aluminum antimonate (AlSbO4) [P63mc] | GGA-PBE | volume 24.1 Å³ per atom